DFT results

Crystal & System & Theory & Remark & Binding energy per atom relative to isolated adatoms (positive = bound) [eV] & E$_{detach}$ (one atom to an isolated adatom) [eV] & Excess energy per atom relative to the bulk metal [eV] & Mean adsorption energy per atom relative to free atoms (positive = exothermic) [eV] & Energy to split into supported clusters of 4 and 2 atoms [eV] & Energy to split into supported clusters of 3 and 3 atoms [eV] \\
\hline
Zn_6/ML-MoTe$_{2}$ (ML = monolayer) & lowest form found, unreacted with the surface & GGA-PBEsol & the same calculation in r2SCAN+rVV10 missed its lab check; a larger cell may hold a lower, longer shape & 0.37 & 0.43 & 1.01 & 0.57 & 0.71 & 0.47 \\